[r²SCAN+D4] GeAs4Te7 (P-3m1): magnetic moment per atom = 0.00 μB per atom
[PBEsol] TaGe2 (P6222): incompressibility = 166 GPa
[r²SCAN] Bi3Cu4InW8O32 (P-1): rigidity modulus = 46 GPa, Young's modulus (Y) = 119 GPa
[r²SCAN+rVV10] K2Ag4S3 (C2/m): magnetic moment per atom = 0.00 μB per atom
[r²SCAN] perovskite LuNiO3 (111) (Pnma): specific surface energy = 1.52 J m-2
[HSE06+D3] PrSc15In16S48 (P1): density = 3.85 g cm⁻³, formation energy with respect to competing phases = 60 meV/atom
[r²SCAN+D4] zirconium tantalum selenide (ZrTa2Se6) (C2/m): magnetic moment per atom = 0.00 μB per atom
[r²SCANh] Zn8SbO5(BO3)2(OH)3 (P1), NM calculation: E_f = -1.69 eV/atom
[r²SCAN] CsCl-type LaIn (110): specific surface energy = 0.83 J m-2
[r²SCAN] magnesium beryllium telluride (MgBeTe2) (I-42d): lowest formation energy of an A_B + B_A antisite defect pair = 0.34 eV
[HSE06] strontium niobium oxide (Sr3Nb2O8) (R-3m): average volume per atom = 15.8 Å3/atom
[r²SCAN+rVV10] Co3Ta4Se12 (P-1): E_exf = 21.75 meV/Å^2
[r²SCAN] terbium copper tungsten oxide (TbCuW2O8) (P-1): density = 8.04 g cm⁻³, formation energy with respect to competing phases = 19 meV/atom
[the study of a defect in DD-RSH-CAM (with r²SCAN+rVV10's lattice and size correction)] ZnInAsSe (R3m), interstitial Pd: DD-RSH-CAM donor ionization energy = 0.83 eV, deepest defect level from the nearest band edge (DD-RSH-CAM) = 0.46 eV
[r²SCAN+rVV10] SrZnOSe (P63mc): incompressibility = 66 GPa
[r²SCAN+rVV10] α-GaO(OH) (Pnma): rigidity modulus = 85 GPa, Young's modulus (Y) = 214 GPa
[r²SCAN] ScGaO3 (P63cm): density = 4.96 g cm⁻³, formation energy with respect to competing phases = 0 meV/atom, cohesive energy E_c = 6.02 eV/atom
[r²SCAN] intermetallic Fe2Pd5 (I4/mmm): E_f = -0.15 eV/atom
[r²SCAN] titanium indium oxide (Ti5In2O2) (Imma): rigidity modulus = 56 GPa, Young's modulus (Y) = 145 GPa
[HSE06] zincblende BeSe: computed direct band gap = 5.44 eV, computed SOC-corrected band gap = 3.32 eV; vs measured: smallest direct gap = 5.5 eV (zincblende, direct gap at zone centre), band gap = 4.2 eV
[HSE06] ordered Mg0.25Cd0.75O (Pm-3m): computed direct band gap = 2.89 eV, computed SOC-corrected band gap = 1.30 eV, density = 7.16 g cm⁻³, formation energy with respect to competing phases = 95 meV/atom
[HSE06] barium hafnium oxide (Ba2HfO4) (I4/mmm): computed energy gap = 4.86 eV
[r²SCAN+rVV10] Sc5O2 (C2/c): density = 3.67 g cm⁻³, formation energy with respect to competing phases = 47 meV/atom, cohesive energy E_c = 5.65 eV/atom, DOS at the Fermi level = 0.17 per eV per atom
[r²SCAN] strontium gold arsenide (Sr2Au3As) (Imm2), interstitial H (H_{i}): Δμ_tot of the cell upon incorporation of a single H atom = 0.00 μB
[r²SCAN+U] Bi2Mn13Al4Ge2O28 (C2/m): average volume per atom = 12.0 Å3/atom
[HSE06] ordered Mg0.5Zn0.5Se (I-42d): computed direct band gap = 2.97 eV, computed SOC-corrected band gap = 2.84 eV, density = 4.16 g cm⁻³, formation energy with respect to competing phases = 12 meV/atom
[r²SCAN] intermetallic Ta4W2Mo3 (01-13) (P-3m1): specific surface energy = 3.04 J m-2
[r²SCAN] LaSnBi (P4/nmm): magnetic moment per atom = 0.00 μB per atom
[HSE06 with spin-orbit coupling where it matters, averaged at 300 K, over all directions] ordered Ba0.5Ca0.5Te2 (P4/nbm): HSE06 mean hole effective mass m_h* = 0.36 m_e
[r²SCAN] intermetallic NbRh (101) (P4/mmm): specific surface energy = 2.38 J m-2
[r²SCAN] Er3Mn2Co7 (R-3m): E_f = -0.18 eV/atom
[r²SCAN+rVV10] zinc aluminum telluride (Zn3Al2Te6) (R3), (11-20) face: specific surface energy = 0.48 J m-2